Calculated properties

Within PET-OMAD-S (machine-learned potential), In4Ga3Sb3As4 (space group R3m) is found to have a single-crystal elastic constant C44 of 21.21 GPa, a ν$_H$ of 0.297, a Vickers hardness predicted by an empirical model of 3.486 GPa, a longitudinal wave velocity of the polycrystalline aggregate of 3.790 km/s, an isotropic aggregate V$_S$ of 2.038 km/s and a Debye temperature from elastic constants of 221.9 K.
ordered SnS$_{0.2}$Se$_{0.6}$Te$_{0.2}$ (space group R3m) was studied in PET-OMAD-S (machine-learned potential), where its single-crystal elastic constant C44 equals 44.36 GPa, its ν$_H$ equals 0.306, its longitudinal wave velocity of the polycrystalline aggregate equals 3.705 km/s, its isotropic aggregate V$_S$ equals 1.959 km/s and its Debye temperature from elastic constants equals 218.4 K.
ordered In$_{0.25}$Ga$_{0.75}$P$_{0.5}$Sb$_{0.5}$ (space group R3m) was studied in PBEsol, where its single-crystal elastic constant C44 equals 26.36 GPa, its ν$_H$ equals 0.270, its Vickers hardness predicted by an empirical model equals 4.823 GPa, its longitudinal wave velocity of the polycrystalline aggregate equals 4.446 km/s, its isotropic aggregate V$_S$ equals 2.498 km/s and its Debye temperature from elastic constants equals 281.1 K.
TlScTe$_2$ (space group R3m) was studied in PBEsol, where its single-crystal elastic constant C44 equals 24.05 GPa, its ν$_H$ equals 0.270, its longitudinal wave velocity of the polycrystalline aggregate equals 3.082 km/s, its isotropic aggregate V$_S$ equals 1.729 km/s and its Debye temperature from elastic constants equals 184.0 K.
ScInW$_2$O$_8$ (space group P$\bar{3}$m1) was studied in PET-OMat-S (machine-learned potential), where its single-crystal elastic constant C44 equals 11.11 GPa, its ν$_H$ equals 0.284, its longitudinal wave velocity of the polycrystalline aggregate equals 3.350 km/s, its isotropic aggregate V$_S$ equals 1.841 km/s and its Debye temperature from elastic constants equals 228.8 K.
VMo$_2$AlC$_2$ (space group P6$_3$/mmc) was studied in SevenNet-0 (machine-learned potential), where its single-crystal elastic constant C44 equals 51.02 GPa, its ν$_H$ equals 0.382, its longitudinal wave velocity of the polycrystalline aggregate equals 6.403 km/s, its isotropic aggregate V$_S$ equals 2.803 km/s and its Debye temperature from elastic constants equals 411.6 K.
Within MACE-MPA-0 (machine-learned potential), Ba$_2$Pb$_2$P$_2$O (space group I4/mmm) is found to have a single-crystal elastic constant C44 of 18.46 GPa, a ν$_H$ of 0.298, a longitudinal wave velocity of the polycrystalline aggregate of 3.596 km/s, an isotropic aggregate V$_S$ of 1.930 km/s and a Debye temperature from elastic constants of 210.2 K.
Within PET-OMAD-S (machine-learned potential), Ga$_2$AlBSb$_4$ (space group P$\bar{4}$2m) is found to have a single-crystal elastic constant C44 of 36.93 GPa, a ν$_H$ of 0.283, a Vickers hardness predicted by an empirical model of 4.450 GPa, a longitudinal wave velocity of the polycrystalline aggregate of 4.256 km/s, an isotropic aggregate V$_S$ of 2.342 km/s and a Debye temperature from elastic constants of 263.5 K.